low-density a-InGaZnO4 (ρ = 4.75 g/cm³), Zn atom (bonded to 4 O; 3.39 Å from the defect) at interstitial H (charge +1; as a hydroxyl; nearest metals Zn at 2.4 Å, Zn at 2.4 Å, Ga at 2.7 Å, In at 2.9 Å and Zn at 3.4 Å) by HSE06 on r²SCAN geometries (remark: such values missed their lab check; a learned potential made the glass; the sign means little, as η is near 1) => ⁶⁷Zn quadrupolar coupling constant C_Q -34.3 MHz